rhombohedral CdZn3S3Se (R3m) by r2SCAN => lowest optical phonon frequency at Γ (imaginary shown as negative) 40.37 cm⁻¹